Computed values

formula & symmetry & system & method & remark & result \\
\hline
TaSi2 & P6222 & free-standing 0.47 nm diameter [0001] nanowire, 8 atoms per repeat, as Ta3Si5, 300 K, current along the wire & PBEsol on rescaled r²SCAN geometries & not checked against measurements & ballistic conductance 1.98 G₀; ballistic conductance per cross-sectional area 0.877 ×10¹⁵ S/m²; ratio to the bulk's ballistic conductance per area 2.55; ratio to the bulk's conductivity (at the same constant relaxation time) 1.57 \\
the aqueous oxidation of the Si-Si bond of SiH2(SiH3)-SiH3 (a cluster model of silicon) by HO2⁻ & - & no further explicit waters, etchant at 1 mol/L, multistep oxidation & PBE0-D3(BJ)/SMD//B3LYP-D4 & this method missed its lab check; with so few waters the separated reactants lie too high, so the etchant seems too reactive & Gibbs energy of the reactant complex relative to the separated reactants (25 °C) 23.4 kJ/mol; Gibbs energy of the first intermediate relative to the separated reactants (with the bond whole, 25 °C) -10.5 kJ/mol; Gibbs energy of the second transition state relative to the separated reactants (Si-O forms and Si-O breaks, 25 °C) 23.0 kJ/mol; Gibbs energy of the second intermediate relative to the separated reactants (adduct, 25 °C) -8.0 kJ/mol; Gibbs energy of the third transition state relative to the separated reactants (Si-O forms, Si-Si breaks and O-O breaks, 25 °C) 10.4 kJ/mol; Gibbs energy of the product complex relative to the separated reactants (25 °C) -491.3 kJ/mol \\